Simulation summary

Task: estimate the r2SCAN result for tetragonal GaTaO4 (I41md, No. 109).
Answer: mh* (harmonic average over directions) 1.908 m0

Q: What does HLE16 give for orthorhombic SnSi5C6 (C222, No. 21)?
A: The mh* (harmonic average over directions) is 0.539 m0.

Task: estimate the PBEsol+U result for tetragonal CaZnSi2N4 (I-4, No. 82) (remark: doubtful).
Answer: mh* (harmonic average over directions) 2.597 m0

Task: estimate the PBEsol result for rhombohedral In2Al5As4P3 (R3m, No. 160).
Answer: mh* (harmonic average over directions) 0.270 m0, arithmetic mean of the Voigt and Reuss shear moduli 37.58 GPa, Hill Young's modulus EH 96.08 GPa, C11 129.2 GPa and C12 46.95 GPa

Task: estimate the PBEsol result for BeAg2SnTe4 (I-4).
Answer: mh* (harmonic average over directions) 0.249 m0, arithmetic mean of the Voigt and Reuss shear moduli 18.21 GPa, Hill Young's modulus EH 48.62 GPa, C11 65.78 GPa, C12 41.99 GPa and C13 41.23 GPa

Q: What does PBEsol give for Cs2AgRhH6 (P-3m1)?
A: The mh* (harmonic average over directions) is 1.509 m0, the arithmetic mean of the Voigt and Reuss shear moduli is 9.53 GPa, the Hill Young's modulus EH is 24.84 GPa, the C11 is 30.06 GPa and the C12 is 12.86 GPa.

Q: What does vdW-DF3-opt2 give for Pb2SnSTe2 (P3m1) (remark: doubtful)?
A: The mh* (harmonic average over directions) is 0.086 m0.

Task: estimate the r2SCAN result for orthorhombic NaLi2Sb (Amm2, No. 38) (remark: doubtful).
Answer: mh* (harmonic average over directions) 0.491 m0